- slab model of the monoclinic Hf$_{0.5}$Zr$_{0.5}$O$_2$ (111) surface (P21/c, free-standing, 5 cation layers), Hf and Zr in alternate planes, 2×1 cell, bare: one-shot HSE06 on r2SCAN+rVV10 orbitals and geometries (remark: not checked against measurements; the k-mesh can miss a band edge) ionisation energy (mean of both faces) 7.88 eV, electron affinity (mean of both faces) 2.41 eV, calculated band gap (counting any surface states) 5.5 eV
- isolated slab with 7 metal-atom layers built from bulk P42/nmc HfO$_2$ in the (100) orientation, indexed on a 3.6 × 3.6 × 5.2 Å cell, bare: HSE06 on r2SCAN+rVV10 geometries (remark: not checked against measurements; the k-mesh can miss a band edge) ionisation energy (mean of both faces) 6.34 eV, electron affinity (mean of both faces) 1.35 eV, calculated band gap (counting any surface states) 5.0 eV
- free-standing brookite TiO$_2$ nanosheet with (010) faces and 3 cation layers, indexed on a 9.2 × 5.4 × 5.1 Å cell, bare: r2SCAN+rVV10 (remark: the same calculation in HSE06 missed its lab check; the k-mesh can miss a band edge) ionisation energy (from the bulk band edge, mean of both faces) 7.33 eV
- isolated slab with 5 metal-atom layers built from bulk P42/nmc ZrO$_2$ in the (100) orientation, indexed on a 3.6 × 3.6 × 5.2 Å cell, bare: one-shot HSE06 on r2SCAN+rVV10 orbitals and geometries (remark: not checked against measurements; the k-mesh can miss a band edge) ionisation energy (mean of both faces) 6.19 eV, electron affinity (mean of both faces) 1.46 eV, calculated band gap (counting any surface states) 4.7 eV
- slab model of the monoclinic ZrO$_2$ ($\bar{1}$11) surface (P21/c, free-standing, 6 cation layers), bare, doped with 1 Si for Zr per 44 Å² cell, dopants in the middle layers: one-shot HSE06 on r2SCAN+rVV10 orbitals and geometries (remark: not checked against measurements; the k-mesh can miss a band edge) ionisation energy (face with the higher vacuum level) 7.64 eV, ionisation energy (face with the lower vacuum level) 7.19 eV, electron affinity (face with the higher vacuum level) 2.81 eV, electron affinity (face with the lower vacuum level) 2.36 eV, calculated band gap (counting any surface states) 4.8 eV
- freestanding (11$\bar{2}$0)-oriented α-Al$_2$O$_3$ (corundum structure, R$\bar{3}$c) film 6 cation layers thick, indexed on a 4.8 × 4.8 × 13.0 Å cell, with 1 NH3 taken up on each face per 36 Å² cell: r2SCAN+rVV10 (remark: the same calculation in HSE06 missed its lab check; sensitive to the arrangement of H; the k-mesh can miss a band edge) ionisation energy (from the bulk band edge, mean of both faces) 6.70 eV
- free-standing (100) film of 3 cation layers cut from body-centred tetragonal (P42/mnm) AlN, indexed on a 5.3 × 5.3 × 3.1 Å cell, bare: one-shot HSE06 on r2SCAN+rVV10 orbitals and geometries (remark: not checked against measurements; the k-mesh can miss a band edge) ionisation energy (mean of both faces) 6.33 eV, electron affinity (mean of both faces) 2.01 eV, calculated band gap (counting any surface states) 4.3 eV
- a free-standing (101) film of 6 cation layers cut from tetragonal (P42/nmc) HfO2, indexed on a 3.6 × 3.6 × 5.2 Å cell, bare, doped with 2 Sc for Hf and 1 O vacancy per 45 Å² cell, dopants in the outermost cation layer: one-shot HSE06 on r2SCAN+rVV10 orbitals and geometries (remark: not checked against measurements; includes the doped film's leaving its phase; the k-mesh can miss a band edge) ionisation energy (face near the dopants) 7.55 eV, ionisation energy (far face) 5.57 eV, electron affinity (face near the dopants) 3.71 eV, electron affinity (far face) 1.74 eV, calculated band gap (counting any surface states) 3.8 eV